DFT results

- bismuth indate (space group Pnma): r2SCANh electronic permittivity 5.37, lowest optical vibration at Γ 69 cm⁻¹, highest vibration at Γ, with the longitudinal shift 612 cm⁻¹
- K₂HfO₃ (space group Cmcm): r2SCAN0 electronic permittivity 2.69, lowest optical vibration at Γ -67 cm⁻¹, highest vibration at Γ, with the longitudinal shift 793 cm⁻¹
- MgAl₂SiP₄ (space group Cm): r2SCAN electronic permittivity 7.56, lowest optical vibration at Γ 95 cm⁻¹, highest vibration at Γ, with the longitudinal shift 517 cm⁻¹, mean frequency of the polar vibrations 411 cm⁻¹
- Ba₆Hf₅TaO₁₇N (space group Pmmm): r2SCAN electronic permittivity 4.75, lowest optical vibration -261 cm⁻¹, highest vibration at Γ, with the longitudinal shift 781 cm⁻¹
- orthorhombic CBTi: HSE06 electronic permittivity 5.45, lowest optical vibration at Γ 30 cm⁻¹, highest vibration at Γ, with the longitudinal shift 869 cm⁻¹
- Sr4GeSiB4O14 (space group P1): r2SCAN electronic permittivity 2.93, lowest optical vibration at Γ 97 cm⁻¹, highest vibration at Γ, with the longitudinal shift 1472 cm⁻¹
- neodymium orthoniobate (space group P2/c): r2SCANh electronic permittivity 4.34, lowest optical vibration at Γ 119 cm⁻¹, highest vibration at Γ, with the longitudinal shift 850 cm⁻¹
- NaSbSe₂ (space group C2/c): r2SCAN electronic permittivity 8.73, lowest optical vibration at Γ 48 cm⁻¹, highest vibration at Γ, with the longitudinal shift 220 cm⁻¹, mean frequency of the polar vibrations 70 cm⁻¹
- CaGe2O5 (space group Pbam): r2SCANh electronic permittivity 3.50, lowest optical vibration at Γ 125 cm⁻¹, highest vibration at Γ, with the longitudinal shift 811 cm⁻¹
- K₂Hf₃O₆(O₂) (space group Cmcm): HSE06 electronic permittivity 2.81, lowest optical vibration at Γ 30 cm⁻¹, highest vibration at Γ, with the longitudinal shift 955 cm⁻¹
- calcium monotelluride (space group P6₃/mmc): r2SCAN electronic permittivity 4.55, lowest optical vibration at Γ 59 cm⁻¹, highest vibration at Γ, with the longitudinal shift 225 cm⁻¹
- BSO₄F (space group P3): r2SCAN electronic permittivity 2.14, lowest optical vibration at Γ 212 cm⁻¹, highest vibration at Γ, with the longitudinal shift 1457 cm⁻¹
- MgSi₂O₅ (space group Cmme): r2SCAN electronic permittivity 2.19, lowest optical vibration at Γ 30 cm⁻¹, highest vibration at Γ, with the longitudinal shift 1221 cm⁻¹
- carborundum (space group P6₃/mmc): r2SCANh electronic permittivity 7.61, lowest optical vibration at Γ 150 cm⁻¹, highest vibration at Γ, with the longitudinal shift 908 cm⁻¹; vs expt.: SiC (phase not stated): electronic permittivity = 6.7 (table mostly at 300 K)
- perovskite CaMoO₃: HSE06, on the structure from r2SCAN+U electronic permittivity 6.62
- strontium metaborate (space group Pbcn): r2SCAN electronic permittivity 2.64, lowest optical vibration at Γ 50 cm⁻¹, highest vibration at Γ, with the longitudinal shift 1594 cm⁻¹
- BaLaScZrO₆ (space group C2/m): LDA electronic permittivity 5.06, lowest optical vibration at Γ 63 cm⁻¹, highest vibration at Γ, with the longitudinal shift 762 cm⁻¹, mean frequency of the polar vibrations 130 cm⁻¹
- MgCd₃Si₄P₈ (space group Cc): HSEsol electronic permittivity 8.65, lowest optical vibration at Γ 62 cm⁻¹, highest vibration at Γ, with the longitudinal shift 538 cm⁻¹
- Ta2W2O11 (space group C2): r2SCAN+U electronic permittivity 4.87, lowest optical vibration at Γ 36 cm⁻¹, highest vibration at Γ, with the longitudinal shift 1003 cm⁻¹, lowest polar vibration 36 cm⁻¹, static birefringence 1.97
- Si4C3 (space group I213): r2SCANh electronic permittivity 8.38, lowest optical vibration at Γ 287 cm⁻¹, highest vibration at Γ, with the longitudinal shift 933 cm⁻¹
- tungstia (space group P2₁/c): r2SCAN+U electronic permittivity 5.27, lowest optical vibration at Γ 57 cm⁻¹, highest vibration at Γ, with the longitudinal shift 1072 cm⁻¹, lowest polar vibration 134 cm⁻¹, static birefringence 4.97; vs expt.: WO3 (phase not stated): electronic permittivity = 5 (298 K, evaporated film)
- Hf₂ZrO₆ (space group I4₁/amd): r2SCAN0 electronic permittivity 3.58, lowest optical vibration at Γ 30 cm⁻¹, highest vibration at Γ, with the longitudinal shift 801 cm⁻¹
- AgAuI₂ (space group Ibam): HSEsol electronic permittivity 4.43, lowest optical vibration at Γ 25 cm⁻¹, highest vibration at Γ, with the longitudinal shift 194 cm⁻¹
- HgZnSi2As4 (space group I-4): HSEsol electronic permittivity 11.79, lowest optical vibration at Γ 52 cm⁻¹, highest vibration at Γ, with the longitudinal shift 419 cm⁻¹